DFT results

AlCu$_{2}$InO$_{4}$ (P-3m1) was studied in GGA-PBE, where its elastic constant C33 equals 407.4 GPa, its elastic constant C44 equals 25.45 GPa, its Poisson's ratio (Hill average) equals 0.349, its longitudinal speed of sound in a polycrystal equals 5.944 km/s, its transverse speed of sound in a polycrystal equals 2.864 km/s and its elastic Debye temperature equals 416.2 K.
PtSiZr (F-43m) (ε$_{biax}$ = -0.5% in the (001) plane) was studied in DFT-LDA, where its energy relative to the unstrained cell equals 0.706 meV/atom and its mean in-plane stress, positive in tension equals -1.170 GPa.